DFT results

| crystal | space group | case | method | energy of substitution [eV] |
|---|---|---|---|---|
| Cu2MnSiS4 | Pmn21 | Sb substituting for S (site 2 of 3), 1 in 16 | r2SCAN+rVV10 | 2.9 |
| ordered In0.25Ga0.75Se0.5S0.5 | P-3m1 | germanium-for-gallium substitution (Ge_Ga) (next to 1 Ga and 3 Se), 1 out of 18 | rVV10 | 1.4 |